With rev-vdW-DF2, we obtain for the reaction H2* → 2 H* on Al-terminated θ-CuAl2(001) precovered with 4.8 N(CH3)2 per nm² (1.46 nm² cell) (remark: the surface itself rearranges; the search may have missed a lower arrangement of the layer) a H-H distance in the transition state (breaking bond) of 0.98 Å, a magnitude of the transition state's imaginary frequency (rigid slab) of 767 cm-1, a net Bader charge on the adsorbate in the transition state of -0.65 e and a zero-point correction to the forward barrier of -0.02 eV.
Calculations on H2* + Cl* → HCl* + H* on Mo5Si3 (110), Si-terminated surface with rev-vdW-DF2 yield a H-H distance in the transition state (breaking bond) of 1.12 Å, a H-Cl distance in the transition state (forming bond) of 1.49 Å, a magnitude of the transition state's imaginary frequency (rigid slab) of 627 cm-1, a net Bader charge on the adsorbate in the transition state of -0.64 e and a zero-point correction to the forward barrier of 0.00 eV.
Calculations on the reaction H2* + I* → HI* + H* on Al-terminated Al3Ti(110) precovered with 6.4 I per nm² (in-plane cell area 1.4 nm²) with rev-vdW-DF2 (remark: the layer has a lower arrangement that the search missed; the surface itself rearranges; a reactant or product has no intact minimum) yield a H-H distance in the transition state (breaking bond) of 1.36 Å, a H-I distance in the transition state (forming bond) of 1.71 Å, a magnitude of the transition state's imaginary frequency (rigid slab) of 18 cm-1 and a net Bader charge on the adsorbate in the transition state of -0.79 e.